First-principles data

When KBiHf2O6 (P4/mmm) is calculated with MACE-MPA-0 (machine-learned potential), the B_0 is 167 GPa.
We ran r²SCAN on InGaP2 (P3m1) (remark: doubtful: it includes the strain energy of another functional's geometry) and found that its formation energy per atom is -0.40 eV per atom.
When CdNi2O4 (I4_1/amd) is calculated with BLYP (remark: doubtful: it includes the strain energy of another functional's geometry), the total energy with respect to the Fd-3m structure is -0.49 meV per atom.
We ran MACE-MPA-0 (machine-learned potential) on TaSi4C5 (P3m1) and found that its softest optical mode frequency at q = 0 (negative if unstable) is 83.33 cm⁻¹.
We ran GGA-PBE on Sr2ZnMoO6 (Fm-3m) (biaxially strained by -3% in the (110) plane) (remark: doubtful) and found that its hole conductivity effective mass (directional harmonic mean) is 0.699 m_e.
When AlB3N4 (Imm2) (1 GPa) is calculated with GFN1-xTB (tight binding), the theoretical VBM–CBM gap is 0.57 eV.
When cadmium chloride (P-3m1) is calculated with PET-OMAD-S+D3(BJ) (machine-learned potential), the total energy with respect to the R-3m structure is -0.25 meV per atom.
When Hf3S5Se (P3m1) is calculated with r2SCAN+D3(BJ)-ATM+SOC, the hole conductivity effective mass (directional harmonic mean) is 0.311 m_e.